DFT results

compound  space group  system  functional  remark  result  experiment
tetragonal intermetallic TiCoNiAl(110) slab  P4mm, tetragonal  6.3 Å film  PBE  -  ⟨d_NN⟩ 2.457 Å; film thickness (nucleus to nucleus) 4.347 Å; minimum nearest-neighbour distance 2.368 Å  -
trigonal In₂SeS  P3m1, trigonal  two-dimensional crystal, 1 layer  PBE  doubtful  conduction band minimum below the vacuum level 4.52 eV  -
monoclinic GeSi₄  C2/m, monoclinic  arsenic replacing germanium, 1 in 6  PET-OMAD-S (machine-learned potential)  -  substitution energy E_sub 0.41 eV  -
orthorhombic CdHgZnTe₃ (cadmium mercury zinc telluride)  Imm2, orthorhombic  (100) slab, 6.7 Å film  PBEsol  -  ionization potential (IP) 5.06 eV  -
CoNiGe2  Pmc21  (010) surface, 17.9 Å film  PBE  -  electron work function 4.41 eV  -
zinc-blende AlAs  F-43m  (110) surface, 12.2 Å film  r2SCAN  -  conduction band minimum below the vacuum level 4.24 eV  AlAs (zincblende, F-43m): electron affinity 3.5 eV (298 K)
pyrite PdSe₂  -  neutral selenium self-interstitial, 24-atom cell  optB88-vdW  -  density of states N(E) averaged over approximately E_F ± 0.4 eV 0.487 states/eV per atom  -
orthorhombic TiTaCo₂Si₂ (titanium tantalum cobalt silicide)  Pmn2₁, orthorhombic  (100) slab, 5.5 Å film  PBE  doubtful: it includes the strain energy of another functional's geometry  specific surface energy 2.72 J/m2  -